DFT results

ZnHPTeO6 (P21, No. 4) by r²SCAN+D4 => formation energy -1.7 eV atom⁻¹